Simulation summary

- Eu2Ge (space group Pnma), (100) surface, ending in Eu over Eu: DFT (r2SCAN) isotropic part of the surface stress tensor (positive for tension) 1.1 N/m
- WRu3(10-11) surface (space group P6_3/mmc), terminated by 2 Ru over WRu: DFT (r2SCAN) isotropic part of the surface stress tensor (positive for tension) 3.7 N/m
- MgZr2(0001) surface (space group R-3m), terminated by a half layer of Mg over Zr: DFT (r2SCAN) isotropic part of the surface stress tensor (positive for tension) 1.1 N/m
- Tl2MnF5·H2O (space group Cmcm), (010) surface, ending in 2 F over 2 Tl: r2SCAN+U+rVV10 isotropic part of the surface stress tensor (positive for tension) 0.4 N/m
- Ta2S(100) surface (space group Pbcm), terminated by 2 S over Ta: DFT (r2SCAN) isotropic part of the surface stress tensor (positive for tension) 1.3 N/m
- NbRu (space group P4/mmm), (101) surface, ending in NbRu over NbRu: DFT (r2SCAN) isotropic part of the surface stress tensor (positive for tension) 3.5 N/m
- AgInO(SO4) (space group C2/c), (100)-oriented surface, terminated by O over O and AgInOS: DFT (r2SCAN) isotropic part of the surface stress tensor (positive for tension) 1.1 N/m
- La3Nb2N5Se2(103) surface (space group I4/mmm), terminated by a half layer of La over Se: DFT (r2SCAN) isotropic part of the surface stress tensor (positive for tension) 2.3 N/m